Calculated properties

At the r2SCAN+rVV10 shifted to the HSE06 gap level, GaAgP2Se6 (space group #163) shows a theoretical absorption onset relative to the band gap of 0.42 eV, a direct absorption edge (α = 10 μm⁻¹) of 2.30 eV, an optical absorption coefficient for vertical transitions at a wavelength of 589 nm of 3.0 per μm and an ideal PCE at 0.5 μm absorber thickness (direct transitions only) of 20.1 %. At the r2SCAN+rVV10 shifted to the HSE06 gap level, C24H28N4O14 (space group P1) shows a theoretical absorption onset relative to the band gap of 0.12 eV, a direct absorption edge (α = 10 μm⁻¹) of 4.49 eV, an optical absorption coefficient for vertical transitions at a wavelength of 589 nm of 0.00 per μm and an ideal PCE at 0.5 μm absorber thickness (direct transitions only) of 3.8 %. According to r2SCAN shifted to the HSE06 gap, RuRh2MgO6 (space group #146) has a theoretical absorption onset relative to the band gap of 0.13 eV, a direct absorption edge (α = 10 μm⁻¹) of 1.84 eV, an optical absorption coefficient for vertical transitions at a wavelength of 589 nm of 9.5 per μm and an ideal PCE at 0.5 μm absorber thickness (direct transitions only) of 24.8 %. According to r2SCAN shifted to the HSE06 gap, TiMn2Na2Se6 (space group #12) has a theoretical absorption onset relative to the band gap of 0.14 eV, a direct absorption edge (α = 10 μm⁻¹) of 0.81 eV, an optical absorption coefficient for vertical transitions at a wavelength of 589 nm of 24 per μm and an ideal PCE at 0.5 μm absorber thickness (direct transitions only) of 18.4 %.